* SrMg10Pd2 [Fmmm, orthorhombic]: r2SCAN average Bader volume per Sr atom 22.0 Å^3, average Bader volume per Mg atom 15.1 Å^3, average Bader volume per Pd atom 45.5 Å^3
* Mg2Pd8As [Immm]: r2SCAN imaginary part of the dielectric constant due to interband transitions at 0.5 eV 57, imaginary part of the dielectric constant due to interband transitions at 0.75 eV 47, imaginary part of the dielectric constant due to interband transitions at 1 eV 44, imaginary part of the dielectric constant due to interband transitions at 1.25 eV 32, imaginary part of the dielectric constant due to interband transitions at 1.5 eV 26, imaginary part of the dielectric constant due to interband transitions at 2 eV 18
* CaRuSb [P4/nmm, tetragonal]: r2SCAN absorption cross section per particle volume (C_abs/V) for a small sphere immersed in water, 400 to 700 nm 17 μm²/μm³, absorption cross section per particle volume (C_abs/V) for a small sphere immersed in water, 700 to 1350 nm 7.2 μm²/μm³
* KDy(C2O4)(SO4)·H2O [P2_1/c, monoclinic]: r2SCAN+rVV10 minimum H–O interatomic distance 0.97 Å, minimum C–O interatomic distance 1.25 Å, minimum S–O interatomic distance 1.47 Å, minimum Dy–O interatomic distance 2.28 Å, minimum K–O interatomic distance 2.72 Å
* Y2PSe [R-3m, rhombohedral]: r2SCAN elastic constant C11 160 GPa, elastic constant C12 42.2 GPa, elastic constant C13 56.7 GPa, elastic constant C33 139 GPa, elastic constant C44 70.9 GPa, elastic constant C14 21.6 GPa
* Ca4Cu3Al [Pmm2, orthorhombic]: r2SCAN number of 3d electrons per copper atom in filled states 9.8, barycentre of the filled part of the Cu 3d band referenced to the Fermi energy -3.05 eV, number of 3p electrons per aluminum atom in filled states 3.1, barycentre of the filled part of the Al 3p band referenced to the Fermi energy -1.75 eV
* HfZrTiNb [P4mm, tetragonal]: r2SCAN R(450 nm) 53 %, R(550 nm) 58 %, R(633 nm) 60 %, R(650 nm) 60 %
* V2CoIrSi2 [Pm, monoclinic]: r2SCAN rate of change of the band gap with pressure -5.2 meV/GPa, calculated slope of Eg versus the natural logarithm of volume 1.10 eV, calculated derivative of the smallest direct gap with respect to ln V 0.80 eV, bulk modulus 211 GPa
* Sc2Zr [Cmcm, orthorhombic]: r2SCAN L* value 80, CIELAB a* (+ red, − green) 2, CIELAB b* (+ yellow, − blue) -1, metric chroma C*ab 2
* Na3Sc2InS6 [C2/m, monoclinic]: r2SCAN energy above the convex hull 17 meV/atom, energy of cohesion 4.31 eV/atom, ρ 3.15 g/cm³
* Y2MgSn2 [P4/mbm, tetragonal]: r2SCAN absorption cross section per particle volume (C_abs/V) for a small sphere immersed in water, 400 to 700 nm 13 μm²/μm³, absorption cross section per particle volume (C_abs/V) for a small sphere immersed in water, 700 to 1350 nm 5.0 μm²/μm³
* Cs2Sr2BiAs [P4mm, tetragonal]: HSE06 calculated Eg^dir 1.53 eV, calculated band gap with SOC 1.12 eV, calculated smallest same-k valence-to-conduction gap with SOC 1.12 eV
* GaNb4Se4S4 [F-43m, cubic]: r2SCAN bulk modulus 71.1 GPa
* SrRhIr2Ga4 [R-3m, rhombohedral]: r2SCAN g(EF) 0.42 per eV per atom
* Mg2SnN [P6_3/mmc, hexagonal]: r2SCAN shear modulus 27.7 GPa, Young's modulus 73.8 GPa, Poisson ratio 0.33, ρ 4.46 g/cm³, bulk modulus 70.3 GPa, AU 6.8
* C14H10Co2O10 [P-1, triclinic]: r2SCAN+rVV10 number of 3d electrons per cobalt atom in filled states 7.7, centre of gravity of the occupied Co 3d states with respect to the top of the valence band -1.79 eV, number of 1s electrons per hydrogen atom in filled states 0.6, centre of gravity of the occupied H 1s states with respect to the top of the valence band -5.00 eV, number of 2p electrons per carbon atom in filled states 2.4, centre of gravity of the occupied C 2p states with respect to the top of the valence band -5.34 eV
* K2BiInO4 [P2/m, monoclinic]: r2SCAN formation energy per atom -1.57 eV/atom
* LaCu11Al [C2/m]: r2SCAN spectral width of the hyperbolic regime 0.00 eV, mean imaginary dielectric constant ε₂ due to interband transitions at wavelengths of 800 to 2500 nm 61
* CuZnMnSnSe4 [I-4, tetragonal]: r2SCAN+rVV10 shifted to the HSE06 gap ordinary index no at 589 nm (E ⊥ c) 2.75, refractive index nc at 589 nm 3.09
* TiTa2Pt [Ama2, orthorhombic]: r2SCAN shear modulus 117 GPa, Young's modulus 299 GPa, Poisson ratio 0.27, ρ 15 g/cm³, bulk modulus 221 GPa, AU 0.37
* PbInBr2F [Pmmn, orthorhombic]: r2SCAN+rVV10 formation energy per atom -1.34 eV/atom
* KPb2NpO6 [C2/m, monoclinic]: r2SCAN number of 6d electrons per neptunium atom in filled states 1.7, centre of gravity of the occupied Np 6d states with respect to the top of the valence band -3.61 eV, number of 5f electrons per neptunium atom in filled states 3.5, centre of gravity of the occupied Np 5f states with respect to the top of the valence band -2.06 eV, number of 2p electrons per oxygen atom in filled states 4.6, centre of gravity of the occupied O 2p states with respect to the top of the valence band -2.13 eV
* CoPt2Cu [R-3m, rhombohedral]: r2SCAN L* value 85, CIELAB a* (+ red, − green) 0.00, CIELAB b* (+ yellow, − blue) 3, metric chroma C*ab 3
* CsNpSeS [P-3m1, trigonal]: r2SCAN+rVV10 shifted to the HSE06 gap ordinary index no at 589 nm (E ⊥ c) 2.84, refractive index nc at 589 nm 2.37
* Zr2Ni2GaSb [I-42d, tetragonal]: GW (G0W0 from r2SCAN) QP renormalization factor Z_VBM 0.76, quasiparticle renormalization factor Z at the CBM 0.72
* BaFeF4 [Cmc21]: r2SCAN+U energy above the convex hull 0.0 meV/atom, ρ 4.88 g/cm³; vs measured: density 4.74 g/cm³
* Sr3BiO6 [P2_1/c, monoclinic]: r2SCAN elastic constant C46 -0.9 GPa
* Li5CrO4 [P2/m, monoclinic]: r2SCAN+U minimum Li–O interatomic distance 1.82 Å, minimum Cr–O interatomic distance 2.03 Å
* Sc2NiAl4Ge2 [I4/mmm]: r2SCAN minimum Ni–Al interatomic distance 2.40 Å, minimum Sc–Ge interatomic distance 2.72 Å
* LaPdAgAl2 [P4/nmm, tetragonal]: r2SCAN La 5d partial density of states at the Fermi level per eV per La atom 1.13, La 4f partial density of states at the Fermi level per eV per La atom 0.085, Pd 4d partial density of states at the Fermi level per eV per Pd atom 0.28, Ag 4d partial density of states at the Fermi level per eV per Ag atom 0.075, Al 3p partial density of states at the Fermi level per eV per Al atom 0.64
* La2NSe [R3m, rhombohedral]: r2SCAN calculated VBM–CBM gap 0.00 eV
* Sr4Mn3O10 [I4/mmm]: HSE06 calculated VBM–CBM gap 1.94 eV